First-principles data

Formula, Space group, Functional, Result
FeOF, Pnma, r2SCAN+U, avg. Bader vol. (Fe) 7.8 Å3; avg. Bader vol. (O) 14.3 Å3; avg. Bader vol. (F) 14.0 Å3
LaBi3Mn8O20, Pm, r2SCAN+U, avg. Bader vol. (La) 17.3 Å3; avg. Bader vol. (Bi) 16.5 Å3; avg. Bader vol. (Mn) 7.9 Å3; avg. Bader vol. (O) 12.3 Å3
MgTi5N6, C2/m, r²SCAN, avg. Bader vol. (Mg) 4.2 Å3; avg. Bader vol. (Ti) 7.6 Å3; avg. Bader vol. (N) 11.9 Å3
NbMnB4, P6/mmm, r²SCAN, avg. Bader vol. (Nb) 11.3 Å3; avg. Bader vol. (Mn) 8.6 Å3; avg. Bader vol. (B) 7.9 Å3
Sc3ZnGa3Ge2, P-62m, r²SCAN, avg. Bader vol. (Sc) 11.9 Å3; avg. Bader vol. (Zn) 16.2 Å3; avg. Bader vol. (Ga) 18.8 Å3; avg. Bader vol. (Ge) 24.8 Å3
TiIrZnAl, F-43m, r²SCAN, avg. Bader vol. (Ti) 9.4 Å3; avg. Bader vol. (Ir) 27.6 Å3; avg. Bader vol. (Zn) 13.9 Å3; avg. Bader vol. (Al) 6.3 Å3
ZrS2Cl2, C2/m, r2SCAN+rVV10, avg. Bader vol. (Zr) 11.9 Å3; avg. Bader vol. (S) 25.4 Å3; avg. Bader vol. (Cl) 26.9 Å3
Rb3NaIrO4, C2/c, r²SCAN, avg. Bader vol. (Rb) 27.8 Å3; avg. Bader vol. (Na) 9.5 Å3; avg. Bader vol. (Ir) 23.6 Å3; avg. Bader vol. (O) 17.4 Å3
La2Au3Ga4Al, P-4m2, r²SCAN, avg. Bader vol. (La) 22.4 Å3; avg. Bader vol. (Au) 25.8 Å3; avg. Bader vol. (Ga) 17.6 Å3; avg. Bader vol. (Al) 13.3 Å3
BaCaAu2Ga2, P-3m1, r²SCAN, avg. Bader vol. (Ba) 28.8 Å3; avg. Bader vol. (Ca) 12.9 Å3; avg. Bader vol. (Au) 31.5 Å3; avg. Bader vol. (Ga) 21.9 Å3
Y2NiAg, Amm2, r²SCAN, avg. Bader vol. (Y) 17.4 Å3; avg. Bader vol. (Ni) 26.1 Å3; avg. Bader vol. (Ag) 28.6 Å3
Zr2RhGa2, P4/mbm, r²SCAN, avg. Bader vol. (Zr) 15.0 Å3; avg. Bader vol. (Rh) 22.7 Å3; avg. Bader vol. (Ga) 17.7 Å3